Calculated properties

V5TaC3 in R3, #146 | GGA-PBEsol (remark: doubtful: the average over energy may be far from the value at the Fermi level itself, and can even change the other way) | mean density of states in a window of roughly ±0.2 eV centred on EF 0.431 states/eV per atom
La2BCl in R-3m, #166 | HSE06 (remark: without LO-TO splitting) | highest phonon wavenumber at q = 0 (without LO–TO splitting) 416 cm⁻¹
ScInAl2O6 in P-3m1, at 8 GPa | DD-RSH-CAM | theoretical electronic band gap 6.41 eV
In5As3SO2 in Pmm2, #25, +0.8% [100] uniaxial strain | GGA-PBEsol | strain energy per atom 0.366 meV/atom | uniaxial tensile stress (negative in compression) 0.563 GPa
AlMgBa2BO6 in R3m, #160 | r2SCAN+D4 | static dielectric constant 20.6
PbAg2Br4 in C2/m, #12, (010) biaxial strain, ε = +0.75% | r²SCAN (remark: doubtful: it relaxed to a cell whose proportions differ from the given one's by over 8%) | strain energy per atom 0.301 meV/atom | average of the two in-plane principal stresses (tension taken as positive) 0.199 GPa
Cs2KPdCl5F in Cm, on the lattice of Rb2KPdCl5F | HSE06 (remark: doubtful: the average over energy may be far from the value at the Fermi level itself, and can even change the other way) | mean density of states in a window of roughly ±0.2 eV centred on EF 0.504 states/eV per atom
MgZr3 in P-6m2 | HSE06 | theoretical electronic band gap 0.00 eV
SnNiPd in P4_2/mmc, #131, in the CuNiSn lattice | r²SCAN | mean density of states in a window of roughly ±0.2 eV centred on EF 0.498 states/eV per atom | maximum local spin moment 0.000 Bohr magnetons
ordered In0.75Al0.25As0.5Sb0.5 in Pmm2, #25 | evGW@r2SCAN | theoretical minimum vertical band gap 0.565 eV
Hg4SnSe5 in I-4, #82 | LDA | theoretical minimum vertical band gap 0.841 eV
ordered Ga0.25Al0.25In0.5P0.25As0.75 in Pmm2, #25 | GGA-PBEsol (remark: without LO-TO splitting) | highest phonon wavenumber at q = 0 (without LO–TO splitting) 343 cm⁻¹